Relaxed structures from a DFT study of these cases:
- Mo(CO)6 adsorbed on a full inhibitor layer of trichloro(propyl)silane (bound by Si(nPr)Cl3 → SiC3H7Cl2* + Cl*; 1.7 per nm²) on bare TiN(100)
- Mo(CO)6 adsorbed on a full inhibitor layer of trichloro(propyl)silane (bound by Si(nPr)Cl3 → SiC3H7Cl2* + Cl*; 1.7 per nm²), less one molecule per cell, on bare TiN(100)
- the reaction Mo(CO)6 → Mo(CO)5* + CO* at a full inhibitor layer of trichloro(propyl)silane (bound by Si(nPr)Cl3 → SiC3H7Cl2* + Cl*; 1.7 per nm²), less one molecule per cell, on bare TiN(100)

They can include metastable forms and reference structures, such as a clean host or a free molecule. Learned potentials proposed many of the starting structures, and made any amorphous part.

A slab (C12Cl6H14MoN80O6Si2Ti80), relaxed in r2SCAN+rVV10 with the first 80 atoms held:
201
Lattice="13.3585 0 0 0 13.3585 0 0 0 25" pbc="T T F"
N 0 0 6
N 6.679 0 6
Ti 4.676 0.668 6
Ti 11.355 0.668 6
N 2.672 1.336 6
N 9.351 1.336 6
Ti 0.668 2.004 6
Ti 7.347 2.004 6
N 5.343 2.672 6
N 12.023 2.672 6
Ti 3.34 3.34 6
Ti 10.019 3.34 6
N 1.336 4.008 6
N 8.015 4.008 6
Ti 6.011 4.676 6
Ti 12.691 4.676 6
N 4.008 5.343 6
N 10.687 5.343 6
Ti 2.004 6.011 6
Ti 8.683 6.011 6
N 0 6.679 6
N 6.679 6.679 6
Ti 4.676 7.347 6
Ti 11.355 7.347 6
N 2.672 8.015 6
N 9.351 8.015 6
Ti 0.668 8.683 6
Ti 7.347 8.683 6
N 5.343 9.351 6
N 12.023 9.351 6
Ti 3.34 10.019 6
Ti 10.019 10.019 6
N 1.336 10.687 6
N 8.015 10.687 6
Ti 6.011 11.355 6
Ti 12.691 11.355 6
N 4.008 12.023 6
N 10.687 12.023 6
Ti 2.004 12.691 6
Ti 8.683 12.691 6
Ti 0 0 8.112
Ti 6.679 0 8.112
N 4.676 0.668 8.112
N 11.355 0.668 8.112
Ti 2.672 1.336 8.112
Ti 9.351 1.336 8.112
N 0.668 2.004 8.112
N 7.347 2.004 8.112
Ti 5.343 2.672 8.112
Ti 12.023 2.672 8.112
N 3.34 3.34 8.112
N 10.019 3.34 8.112
Ti 1.336 4.008 8.112
Ti 8.015 4.008 8.112
N 6.011 4.676 8.112
N 12.691 4.676 8.112
Ti 4.008 5.343 8.112
Ti 10.687 5.343 8.112
N 2.004 6.011 8.112
N 8.683 6.011 8.112
Ti 0 6.679 8.112
Ti 6.679 6.679 8.112
N 4.676 7.347 8.112
N 11.355 7.347 8.112
Ti 2.672 8.015 8.112
Ti 9.351 8.015 8.112
N 0.668 8.683 8.112
N 7.347 8.683 8.112
Ti 5.343 9.351 8.112
Ti 12.023 9.351 8.112
N 3.34 10.019 8.112
N 10.019 10.019 8.112
Ti 1.336 10.687 8.112
Ti 8.015 10.687 8.112
N 6.011 11.355 8.112
N 12.691 11.355 8.112
Ti 4.008 12.023 8.112
Ti 10.687 12.023 8.112
N 2.004 12.691 8.112
N 8.683 12.691 8.112
N 6.676 0.001 10.248
Ti 4.653 0.694 10.223
Ti 11.339 0.656 10.232
Ti 0.693 2 10.218
Ti 7.349 2.017 10.241
N 5.346 2.669 10.227
N 12.023 2.669 10.244
Ti 3.351 3.323 10.232
Ti 9.999 3.328 10.234
N 1.338 4.008 10.242
Ti 6.003 4.651 10.227
Ti 12.685 4.684 10.225
N 4.009 5.34 10.25
N 10.686 5.346 10.244
Ti 2.011 6.008 10.232
Ti 8.682 5.994 10.227
N 0.003 6.679 10.246
N 6.683 6.678 10.24
Ti 4.682 7.347 10.227
Ti 11.371 7.368 10.228
N 2.668 8.015 10.239
N 9.352 8.017 10.247
Ti 0.65 8.687 10.236
Ti 7.347 8.704 10.232
N 5.343 9.35 10.244
Ti 3.339 10.015 10.232
Ti 10.035 10.036 10.236
N 1.334 10.69 10.24
Ti 6.018 11.342 10.234
Ti 12.677 11.333 10.235
N 4.01 12.026 10.241
N 10.691 12.023 10.23
Ti 2.006 12.703 10.217
Ti 8.703 12.682 10.228
N 13.354 13.355 10.247
N 2.67 1.336 10.266
N 9.346 1.332 10.251
N 8.011 4.006 10.252
N 12.022 9.351 10.273
N 8.022 10.69 10.252
Ti 0.008 0.013 12.24
Ti 12.014 2.674 12.231
Ti 1.339 3.999 12.236
Ti 10.685 5.341 12.235
Ti 6.688 6.685 12.229
Ti 2.676 8.017 12.228
Ti 9.354 8.018 12.24
Ti 4.007 12.028 12.231
Ti 6.675 13.353 12.237
N 4.68 0.656 12.348
N 11.368 0.678 12.35
Ti 9.339 1.342 12.319
N 0.649 2.011 12.333
N 7.343 1.993 12.345
Ti 5.339 2.65 12.329
N 3.329 3.342 12.319
Ti 8.017 4.016 12.32
N 6.014 4.693 12.286
Ti 4.008 5.358 12.305
Ti 0.007 6.668 12.274
N 4.677 7.345 12.347
N 11.349 7.328 12.341
Ti 5.349 9.346 12.278
N 10.015 10.011 12.315
Ti 1.326 10.693 12.269
Ti 8.003 10.684 12.316
Ti 10.714 12.022 12.333
N 2.002 12.69 12.312
N 8.665 12.693 12.286
N 10.024 3.343 12.382
N 12.691 4.67 12.377
N 2.013 6.008 12.352
N 8.688 6.021 12.364
N 0.682 8.679 12.354
N 7.352 8.676 12.377
Ti 12.023 9.336 12.448
N 3.341 10.021 12.363
N 6.003 11.362 12.374
N 12.697 11.367 12.351
Ti 2.664 1.331 12.454
O 1.396 10.928 14.59
O 5.076 9.024 14.745
Cl 2.566 1.324 14.812
O 0.535 6.621 14.772
Cl 11.911 9.268 14.833
Cl 9.203 0.934 14.923
Si 5.532 3.318 14.864
Cl 4.304 5.172 14.944
Si 10.033 12.224 14.864
Cl 7.588 4.157 14.959
Cl 8.216 10.971 14.954
H 12.375 0.433 15.142
H 5.998 0.449 15.168
C 1.285 7.293 15.324
C 4.121 8.749 15.331
C 1.726 10.086 15.305
H 13.256 12.492 15.949
C 12.726 0.074 16.119
C 5.833 0.294 16.242
H 4.779 0.035 16.362
Mo 2.418 8.591 16.45
H 0.09 0.804 16.484
H 6.446 12.804 16.547
C 5.343 2.77 16.656
C 10.596 12.127 16.661
H 4.277 2.557 16.794
H 11.075 11.147 16.763
H 7.247 1.777 16.904
C 6.186 1.547 17.036
C 11.559 13.244 17.08
H 11.007 0.825 17.169
H 5.589 3.624 17.296
H 9.709 12.118 17.303
C 3.184 6.997 17.562
C 0.73 8.748 17.643
C 3.308 9.94 17.727
H 6.048 1.342 18.103
H 11.946 13.021 18.079
O 3.601 6.144 18.186
O 13.172 8.888 18.302
O 3.77 10.697 18.442

A slab (C6Cl6H14N80Si2Ti80), relaxed in r2SCAN+rVV10 with the first 80 atoms held:
188
Lattice="13.3585 0 0 0 13.3585 0 0 0 27.5" pbc="T T F"
N 0 0 6
N 6.679 0 6
Ti 4.676 0.668 6
Ti 11.355 0.668 6
N 2.672 1.336 6
N 9.351 1.336 6
Ti 0.668 2.004 6
Ti 7.347 2.004 6
N 5.343 2.672 6
N 12.023 2.672 6
Ti 3.34 3.34 6
Ti 10.019 3.34 6
N 1.336 4.008 6
N 8.015 4.008 6
Ti 6.011 4.676 6
Ti 12.691 4.676 6
N 4.008 5.343 6
N 10.687 5.343 6
Ti 2.004 6.011 6
Ti 8.683 6.011 6
N 0 6.679 6
N 6.679 6.679 6
Ti 4.676 7.347 6
Ti 11.355 7.347 6
N 2.672 8.015 6
N 9.351 8.015 6
Ti 0.668 8.683 6
Ti 7.347 8.683 6
N 5.343 9.351 6
N 12.023 9.351 6
Ti 3.34 10.019 6
Ti 10.019 10.019 6
N 1.336 10.687 6
N 8.015 10.687 6
Ti 6.011 11.355 6
Ti 12.691 11.355 6
N 4.008 12.023 6
N 10.687 12.023 6
Ti 2.004 12.691 6
Ti 8.683 12.691 6
Ti 0 0 8.112
Ti 6.679 0 8.112
N 4.676 0.668 8.112
N 11.355 0.668 8.112
Ti 2.672 1.336 8.112
Ti 9.351 1.336 8.112
N 0.668 2.004 8.112
N 7.347 2.004 8.112
Ti 5.343 2.672 8.112
Ti 12.023 2.672 8.112
N 3.34 3.34 8.112
N 10.019 3.34 8.112
Ti 1.336 4.008 8.112
Ti 8.015 4.008 8.112
N 6.011 4.676 8.112
N 12.691 4.676 8.112
Ti 4.008 5.343 8.112
Ti 10.687 5.343 8.112
N 2.004 6.011 8.112
N 8.683 6.011 8.112
Ti 0 6.679 8.112
Ti 6.679 6.679 8.112
N 4.676 7.347 8.112
N 11.355 7.347 8.112
Ti 2.672 8.015 8.112
Ti 9.351 8.015 8.112
N 0.668 8.683 8.112
N 7.347 8.683 8.112
Ti 5.343 9.351 8.112
Ti 12.023 9.351 8.112
N 3.34 10.019 8.112
N 10.019 10.019 8.112
Ti 1.336 10.687 8.112
Ti 8.015 10.687 8.112
N 6.011 11.355 8.112
N 12.691 11.355 8.112
Ti 4.008 12.023 8.112
Ti 10.687 12.023 8.112
N 2.004 12.691 8.112
N 8.683 12.691 8.112
N 6.678 0.003 10.249
Ti 4.651 0.692 10.223
Ti 11.343 0.655 10.234
Ti 0.695 1.999 10.222
Ti 7.348 2.016 10.242
N 5.346 2.669 10.231
N 12.023 2.667 10.242
Ti 3.35 3.325 10.235
Ti 9.997 3.327 10.233
N 1.339 4.009 10.246
Ti 6.001 4.654 10.228
Ti 12.685 4.677 10.221
N 10.685 5.345 10.241
Ti 2.02 6.005 10.233
Ti 8.678 5.99 10.227
N 0.003 6.677 10.241
N 6.682 6.678 10.241
Ti 4.679 7.339 10.226
Ti 11.362 7.374 10.217
N 2.669 8.014 10.243
N 9.35 8.017 10.244
Ti 0.65 8.685 10.216
Ti 7.35 8.703 10.227
N 5.344 9.351 10.241
Ti 3.341 10.014 10.222
Ti 10.038 10.038 10.234
N 1.334 10.691 10.244
Ti 12.67 11.337 10.227
Ti 6.019 11.354 10.227
N 4.009 12.026 10.243
N 10.69 12.024 10.226
Ti 2.008 12.71 10.22
Ti 8.707 12.682 10.229
N 2.671 1.338 10.27
N 9.347 1.331 10.253
N 8.009 4.005 10.253
N 4.01 5.337 10.253
N 12.023 9.352 10.269
N 8.023 10.69 10.252
N 13.356 13.354 10.25
Ti 0.012 0.006 12.249
Ti 12.014 2.671 12.231
Ti 1.336 4.006 12.243
Ti 10.685 5.339 12.232
Ti -0.001 6.682 12.237
Ti 6.685 6.689 12.232
Ti 2.677 8.013 12.234
Ti 9.356 8.018 12.237
Ti 5.343 9.354 12.237
Ti 1.329 10.678 12.234
Ti 4.002 12.029 12.237
Ti 6.677 13.352 12.239
N 4.681 0.657 12.345
N 11.37 0.675 12.346
Ti 9.341 1.342 12.322
N 0.651 2.011 12.337
N 7.345 1.992 12.348
Ti 5.344 2.65 12.335
N 3.33 3.346 12.316
Ti 8.017 4.018 12.325
N 6.015 4.694 12.284
Ti 4.008 5.358 12.316
N 11.35 7.329 12.329
N 0.685 8.677 12.331
N 10.021 10.007 12.32
Ti 8.003 10.683 12.314
Ti 10.712 12.017 12.327
N 2 12.677 12.343
N 8.666 12.693 12.288
N 10.025 3.343 12.381
N 12.689 4.676 12.377
N 1.999 6.014 12.381
N 8.688 6.023 12.361
N 4.68 7.357 12.366
N 7.348 8.68 12.377
N 3.338 10.018 12.379
N 6.002 11.358 12.371
N 12.705 11.359 12.351
Ti 2.665 1.338 12.461
Ti 12.026 9.34 12.464
Cl 2.619 1.392 14.808
Cl 12.058 9.221 14.811
Si 10.051 12.208 14.843
H 12.622 0.029 14.913
Cl 9.27 0.929 14.937
Si 5.532 3.34 14.866
Cl 7.604 4.166 14.941
Cl 4.314 5.181 14.946
Cl 8.227 10.977 14.958
H 6.053 0.494 15.143
H 13.307 11.949 15.686
C 12.975 12.975 15.872
H 0.475 0.213 16.175
C 5.897 0.326 16.217
H 4.848 0.051 16.342
H 6.521 12.839 16.509
C 10.694 12.062 16.6
C 5.377 2.788 16.658
H 11.021 11.022 16.706
H 4.317 2.565 16.817
H 7.297 1.822 16.879
C 11.854 13.018 16.907
H 11.475 0.682 16.986
C 6.241 1.575 17.019
H 5.627 3.645 17.291
H 9.865 12.215 17.299
H 12.267 12.768 17.889
H 6.116 1.359 18.085

A slab (C12Cl6H14MoN80O6Si2Ti80), relaxed in r2SCAN+rVV10 with the first 80 atoms held:
201
Lattice="13.3585 0 0 0 13.3585 0 0 0 25" pbc="T T F"
N 0 0 6
N 6.679 0 6
Ti 4.676 0.668 6
Ti 11.355 0.668 6
N 2.672 1.336 6
N 9.351 1.336 6
Ti 0.668 2.004 6
Ti 7.347 2.004 6
N 5.343 2.672 6
N 12.023 2.672 6
Ti 3.34 3.34 6
Ti 10.019 3.34 6
N 1.336 4.008 6
N 8.015 4.008 6
Ti 6.011 4.676 6
Ti 12.691 4.676 6
N 4.008 5.343 6
N 10.687 5.343 6
Ti 2.004 6.011 6
Ti 8.683 6.011 6
N 0 6.679 6
N 6.679 6.679 6
Ti 4.676 7.347 6
Ti 11.355 7.347 6
N 2.672 8.015 6
N 9.351 8.015 6
Ti 0.668 8.683 6
Ti 7.347 8.683 6
N 5.343 9.351 6
N 12.023 9.351 6
Ti 3.34 10.019 6
Ti 10.019 10.019 6
N 1.336 10.687 6
N 8.015 10.687 6
Ti 6.011 11.355 6
Ti 12.691 11.355 6
N 4.008 12.023 6
N 10.687 12.023 6
Ti 2.004 12.691 6
Ti 8.683 12.691 6
Ti 0 0 8.112
Ti 6.679 0 8.112
N 4.676 0.668 8.112
N 11.355 0.668 8.112
Ti 2.672 1.336 8.112
Ti 9.351 1.336 8.112
N 0.668 2.004 8.112
N 7.347 2.004 8.112
Ti 5.343 2.672 8.112
Ti 12.023 2.672 8.112
N 3.34 3.34 8.112
N 10.019 3.34 8.112
Ti 1.336 4.008 8.112
Ti 8.015 4.008 8.112
N 6.011 4.676 8.112
N 12.691 4.676 8.112
Ti 4.008 5.343 8.112
Ti 10.687 5.343 8.112
N 2.004 6.011 8.112
N 8.683 6.011 8.112
Ti 0 6.679 8.112
Ti 6.679 6.679 8.112
N 4.676 7.347 8.112
N 11.355 7.347 8.112
Ti 2.672 8.015 8.112
Ti 9.351 8.015 8.112
N 0.668 8.683 8.112
N 7.347 8.683 8.112
Ti 5.343 9.351 8.112
Ti 12.023 9.351 8.112
N 3.34 10.019 8.112
N 10.019 10.019 8.112
Ti 1.336 10.687 8.112
Ti 8.015 10.687 8.112
N 6.011 11.355 8.112
N 12.691 11.355 8.112
Ti 4.008 12.023 8.112
Ti 10.687 12.023 8.112
N 2.004 12.691 8.112
N 8.683 12.691 8.112
N 6.679 0.002 10.246
Ti 4.653 0.692 10.219
Ti 11.348 0.672 10.232
N 9.348 1.334 10.248
Ti 0.682 2.002 10.225
Ti 7.347 2.014 10.235
N 5.346 2.67 10.227
N 12.025 2.671 10.244
Ti 3.355 3.321 10.233
Ti 10.014 3.33 10.241
N 1.338 4.008 10.241
Ti 6.003 4.655 10.221
Ti 12.677 4.681 10.232
N 4.007 5.338 10.249
Ti 2.01 6.01 10.229
Ti 8.695 6.014 10.249
N 6.684 6.679 10.243
N 13.356 6.676 10.246
Ti 4.675 7.341 10.222
N 2.667 8.015 10.241
N 9.354 8.015 10.229
Ti 0.643 8.673 10.225
Ti 7.377 8.694 10.247
N 5.348 9.35 10.241
Ti 3.334 10.017 10.218
N 1.33 10.689 10.244
Ti 12.665 11.337 10.227
Ti 6.017 11.353 10.224
N 4.008 12.026 10.239
N 10.689 12.02 10.229
Ti 2.01 12.712 10.217
Ti 8.711 12.679 10.224
N 13.356 13.353 10.248
N 2.669 1.338 10.267
N 8.016 4.01 10.255
N 10.687 5.346 10.271
Ti 11.351 7.371 10.253
N 12.02 9.35 10.277
Ti 10.027 10.007 10.256
N 8.023 10.688 10.258
Ti 0.014 0.003 12.246
Ti 1.338 4.004 12.233
Ti 6.672 6.683 12.233
Ti 2.679 8.016 12.232
Ti 5.341 9.355 12.233
Ti 1.33 10.68 12.233
Ti 4.001 12.028 12.233
Ti 6.677 13.355 12.233
N 4.683 0.656 12.338
N 11.368 0.665 12.329
Ti 9.338 1.35 12.315
N 0.668 2.002 12.322
N 7.343 1.994 12.339
Ti 5.346 2.649 12.331
Ti 12.02 2.655 12.302
N 3.331 3.343 12.313
Ti 8.015 4.022 12.326
N 6.011 4.692 12.277
N 12.704 4.667 12.335
Ti 10.696 5.33 12.291
Ti 4.006 5.357 12.311
N 2.015 6.01 12.35
Ti 0.013 6.685 12.309
N 11.369 7.338 12.346
Ti 9.345 8.002 12.344
N 0.686 8.688 12.34
N 10.019 10.027 12.327
Ti 7.998 10.695 12.321
N 12.703 11.367 12.34
Ti 10.705 12.024 12.334
N 2 12.676 12.339
N 8.664 12.697 12.277
N 10.018 3.338 12.369
N 8.674 5.999 12.352
N 4.677 7.357 12.363
N 7.319 8.691 12.368
N 3.337 10.02 12.377
N 5.999 11.361 12.366
Ti 2.666 1.336 12.466
Ti 12.027 9.347 12.477
O 12.071 2.629 14.511
O 0.075 6.566 14.525
C 8.993 7.947 14.516
Cl 2.659 1.357 14.804
Cl 11.988 9.397 14.822
Cl 9.227 1.007 14.894
Si 5.495 3.354 14.857
Cl 7.566 4.201 14.925
Cl 4.282 5.196 14.932
Si 10.021 12.289 14.852
H 12.662 13.291 14.908
Cl 8.147 11.135 14.971
C 11.68 3.54 15.145
C 12.562 6.089 15.149
O 8.546 7.92 15.557
H 13.324 11.992 15.907
C 12.969 13.024 15.931
H 5.606 0.678 15.997
H 0.44 0.321 16.192
Mo 11.22 5.117 16.226
H 7.059 1.433 16.631
C 5.332 2.73 16.614
C 10.64 12.211 16.623
H 11.426 0.856 16.846
C 5.979 1.351 16.78
H 4.259 2.672 16.825
H 10.961 11.179 16.796
C 11.796 13.185 16.892
H 5.765 3.453 17.313
C 9.797 4.02 17.295
C 10.789 6.872 17.284
H 9.799 12.408 17.296
C 12.629 4.622 17.472
O 9.081 3.376 17.908
O 10.615 7.825 17.884
H 12.151 13.036 17.916
C 5.694 0.739 18.146
O 0.135 4.314 18.166
H 6.166 13.119 18.247
H 4.62 0.614 18.297
H 6.072 1.38 18.945

A slab (C12Cl6H14MoN80O6Si2Ti80), relaxed in r2SCAN+rVV10 with the first 80 atoms held:
201
Lattice="13.3585 0 0 0 13.3585 0 0 0 25" pbc="T T F"
N 0 0 6
N 6.679 0 6
Ti 4.676 0.668 6
Ti 11.355 0.668 6
N 2.672 1.336 6
N 9.351 1.336 6
Ti 0.668 2.004 6
Ti 7.347 2.004 6
N 5.343 2.672 6
N 12.023 2.672 6
Ti 3.34 3.34 6
Ti 10.019 3.34 6
N 1.336 4.008 6
N 8.015 4.008 6
Ti 6.011 4.676 6
Ti 12.691 4.676 6
N 4.008 5.343 6
N 10.687 5.343 6
Ti 2.004 6.011 6
Ti 8.683 6.011 6
N 0 6.679 6
N 6.679 6.679 6
Ti 4.676 7.347 6
Ti 11.355 7.347 6
N 2.672 8.015 6
N 9.351 8.015 6
Ti 0.668 8.683 6
Ti 7.347 8.683 6
N 5.343 9.351 6
N 12.023 9.351 6
Ti 3.34 10.019 6
Ti 10.019 10.019 6
N 1.336 10.687 6
N 8.015 10.687 6
Ti 6.011 11.355 6
Ti 12.691 11.355 6
N 4.008 12.023 6
N 10.687 12.023 6
Ti 2.004 12.691 6
Ti 8.683 12.691 6
Ti 0 0 8.112
Ti 6.679 0 8.112
N 4.676 0.668 8.112
N 11.355 0.668 8.112
Ti 2.672 1.336 8.112
Ti 9.351 1.336 8.112
N 0.668 2.004 8.112
N 7.347 2.004 8.112
Ti 5.343 2.672 8.112
Ti 12.023 2.672 8.112
N 3.34 3.34 8.112
N 10.019 3.34 8.112
Ti 1.336 4.008 8.112
Ti 8.015 4.008 8.112
N 6.011 4.676 8.112
N 12.691 4.676 8.112
Ti 4.008 5.343 8.112
Ti 10.687 5.343 8.112
N 2.004 6.011 8.112
N 8.683 6.011 8.112
Ti 0 6.679 8.112
Ti 6.679 6.679 8.112
N 4.676 7.347 8.112
N 11.355 7.347 8.112
Ti 2.672 8.015 8.112
Ti 9.351 8.015 8.112
N 0.668 8.683 8.112
N 7.347 8.683 8.112
Ti 5.343 9.351 8.112
Ti 12.023 9.351 8.112
N 3.34 10.019 8.112
N 10.019 10.019 8.112
Ti 1.336 10.687 8.112
Ti 8.015 10.687 8.112
N 6.011 11.355 8.112
N 12.691 11.355 8.112
Ti 4.008 12.023 8.112
Ti 10.687 12.023 8.112
N 2.004 12.691 8.112
N 8.683 12.691 8.112
N 6.678 0.001 10.247
Ti 4.652 0.691 10.221
Ti 11.348 0.672 10.237
N 9.347 1.332 10.249
Ti 0.68 2.001 10.23
Ti 7.345 2.011 10.234
N 5.345 2.669 10.226
N 12.024 2.671 10.248
Ti 3.352 3.32 10.234
Ti 10.009 3.326 10.238
N 1.339 4.007 10.242
Ti 6.003 4.653 10.222
Ti 12.684 4.678 10.23
N 4.009 5.337 10.249
Ti 2.016 6.008 10.224
Ti 8.689 6.02 10.247
N -0.001 6.677 10.244
N 6.682 6.68 10.244
Ti 4.677 7.341 10.222
N 2.668 8.015 10.238
N 9.354 8.017 10.223
Ti 0.646 8.675 10.224
Ti 7.378 8.694 10.243
N 5.349 9.351 10.241
Ti 3.334 10.018 10.217
N 1.33 10.69 10.245
Ti 12.665 11.338 10.23
Ti 6.018 11.354 10.225
N 4.008 12.026 10.239
N 10.689 12.02 10.23
Ti 2.008 12.713 10.22
Ti 8.712 12.679 10.227
N 2.668 1.338 10.269
N 8.014 4.009 10.25
N 10.686 5.347 10.251
Ti 11.344 7.379 10.264
N 12.021 9.352 10.279
Ti 10.026 10.008 10.256
N 8.023 10.689 10.259
N 13.355 13.354 10.251
Ti 1.34 4.001 12.233
Ti 10.694 5.33 12.243
Ti 6.668 6.685 12.234
Ti 2.683 8.017 12.227
Ti 5.344 9.355 12.233
Ti 1.331 10.68 12.234
Ti 4.001 12.028 12.233
Ti 6.676 13.353 12.234
Ti 0.01 0.006 12.251
N 4.682 0.655 12.34
N 11.365 0.672 12.343
Ti 9.337 1.345 12.314
N 0.66 2.007 12.339
N 7.341 1.992 12.338
Ti 5.343 2.647 12.329
Ti 12.014 2.665 12.295
N 3.331 3.343 12.315
Ti 8.013 4.02 12.318
N 6.011 4.691 12.281
N 12.7 4.674 12.344
Ti 4.009 5.356 12.308
N 2.018 6.009 12.341
N 8.669 5.988 12.339
Ti 0.014 6.682 12.288
N 11.39 7.327 12.344
N 0.69 8.685 12.338
N 10.02 10.025 12.332
Ti 7.999 10.691 12.322
N 12.704 11.366 12.347
Ti 10.706 12.021 12.334
N 1.999 12.677 12.343
N 8.664 12.694 12.284
N 10.013 3.344 12.363
N 4.677 7.357 12.365
Ti 9.34 8.005 12.352
N 7.318 8.692 12.372
N 3.338 10.02 12.376
N 6 11.36 12.37
Ti 2.665 1.335 12.462
Ti 12.031 9.35 12.463
C 9.521 7.428 14.388
O 11.912 2.88 14.597
O 0.298 6.562 14.616
Cl 2.672 1.367 14.812
Cl 12.048 9.371 14.839
H 12.573 0.129 14.89
Cl 9.209 0.962 14.912
Si 5.493 3.339 14.863
Cl 7.577 4.167 14.939
Cl 4.294 5.194 14.94
Si 10.031 12.253 14.853
Cl 8.198 11.037 14.986
C 11.552 3.819 15.189
C 12.781 6.211 15.292
O 9.75 6.783 15.322
H 13.309 12.129 15.758
C 12.928 13.147 15.875
H 5.561 0.669 16.109
H 0.396 0.441 16.155
Mo 11.328 5.396 16.388
H 7.049 1.44 16.631
C 5.329 2.748 16.634
C 10.672 12.185 16.619
C 5.977 1.376 16.838
H 4.257 2.696 16.848
H 11.04 11.165 16.768
H 11.37 0.852 16.91
C 11.791 13.2 16.89
H 5.764 3.49 17.313
H 9.833 12.334 17.307
C 12.69 4.451 17.425
C 9.829 4.397 17.454
C 11.487 6.954 17.778
H 12.197 13.019 17.89
O 0.14 3.891 18.019
O 9.086 3.781 18.058
C 5.76 0.837 18.246
H 6.226 13.216 18.372
H 4.694 0.734 18.463
O 11.689 7.755 18.559
H 6.188 1.512 18.99
